Simulation summary

PBEsol run on Pd3Cu2In [Cmmm], (010) surface, 12.3 Å film finished: vacuum work function = 4.64 eV
LDA run on (010)-oriented ordered MoSi0.5Ge1.5 surface [Cm, #8], 9.8 Å thick film finished: vacuum work function = 4.87 eV
HSE06 run on Y2Ir3Ga [P63/mmc], (10-10) surface, 9.5 Å film finished: vacuum work function = 3.31 eV
PBEsol run on (001)-oriented RhPt8Pd2 surface [C2/m, #12], 5.9 Å thick film finished: vacuum work function = 5.12 eV